Computed values

Within hybrid DFT (HSE06), cubic Na-Ca-Hg-Bi compound NaCaHgBi (F-43m, cubic) is found to have a calculated band gap of 0.31 eV.

Within hybrid DFT (HSE06), monoclinic KCdFeCl<sub>5</sub> (potassium cadmium iron chloride) (C2/c, monoclinic) is found to have a calculated band gap of 3.57 eV.

Within hybrid DFT (HSE06), BaLaCrTiO6 (Pmma) is found to have a calculated band gap of 2.48 eV.

tetragonal Ba<sub>2</sub>Au<sub>3</sub>Sn<sub>4</sub>As (barium gold tin arsenide) (P-4m2, tetragonal) was studied in DFT (r2SCAN), where its calculated band gap equals 0.00 eV.

hexagonal Zr-Mn-In compound Zr<sub>6</sub>MnIn<sub>2</sub> (P-62m, hexagonal) was studied in DFT (r2SCAN), where its calculated band gap equals 0.00 eV.

Within r²SCAN+rVV10, C24H24Cu2N6O12 (P-1) is found to have a calculated band gap of 1.95 eV.

NaMg3(HAsO4)2(AsO4) (C2/c) was studied in hybrid DFT (HSE06), where its calculated band gap equals 5.69 eV.

hexagonal YNi<sub>2</sub>Si (yttrium nickel silicide) (P6<sub>3</sub>/mmc, hexagonal) was studied in DFT (r2SCAN), where its calculated band gap equals 0.00 eV.

tetragonal silica (I-42d, tetragonal) was studied in hybrid DFT (HSE06), where its calculated band gap equals 7.71 eV. When SiO2 (phase not stated) is measured, the band gap is 9.0 eV (300 K).

NaYTe4O10 (P42/nbc) was studied in hybrid DFT (HSE06), where its calculated band gap equals 4.50 eV.

C13H14N2O4 (P21) was studied in hybrid DFT (HSE06), where its calculated band gap equals 4.30 eV.

Within hybrid DFT (HSE06), Li2MgZnAs2 (P-4m2) is found to have a calculated band gap of 1.80 eV.

Within DFT (r2SCAN), tetragonal Pd-Pt-Ag compound PdPt<sub>5</sub>Ag<sub>2</sub> (I4/mmm, tetragonal) is found to have a calculated band gap of 0.00 eV.

orthorhombic MgFeTi<sub>4</sub>O<sub>10</sub> (magnesium iron titanium oxide) (Amm2, orthorhombic) was studied in hybrid DFT (HSE06), where its calculated band gap equals 1.97 eV.

Within hybrid DFT (HSE06), monoclinic C<sub>13</sub>H<sub>11</sub>N<sub>3</sub>O<sub>3</sub>S (C2, monoclinic) is found to have a calculated band gap of 2.48 eV.

Within hybrid DFT (HSE06), orthorhombic Ba<sub>7</sub>SeS<sub>5</sub> (Cmcm, orthorhombic) is found to have a calculated band gap of 0.00 eV.